Cr3Si-type trimolybdenum silicide, (211)-oriented surface by DFT (r2SCAN) => work function 4.2 eV
Zn4MnSe4S (Imm2) by DFT (r2SCAN) => largest atomic moment 4.19 μB, magnetisation 0.00 T, lead of parallel spins over the best other order -49 meV per magnetic atom
Ni₃Zn₂₂ (C2/m) by DFT (r2SCAN) => volume 14 Å³/atom
Ga₄La₃Ni₄ (I4̄3m) by DFT (r2SCAN) => shear modulus 39 GPa, Young's modulus 104 GPa
CrB-type tantalum monoboride by DFT (r2SCAN) => excess of the states just below the Fermi level over those just above -20 %, density of states on the side that has fewer 0.16 per eV per atom
MnN₂Sr (P2₁/c) by PBEsol+DMFT at 600 K, paramagnetic => largest instantaneous local moment along one axis by DMFT 2.30 μB, paramagnet's largest lasting local moment along one axis by DMFT 1.33 μB, paramagnet's gap by DMFT 0.0 eV
Co₄Ga₅Mn (P4/mmm) by DFT (r2SCAN) => largest atomic moment 3.18 μB, magnetisation 0.00 T, size of the spin polarisation at Fermi level 0.00 %, lead of parallel spins over the best other order -8 meV per magnetic atom
O₇Sr₃Ta₂ (I4/mmm) by DFT (r2SCAN) => bulk modulus 164 GPa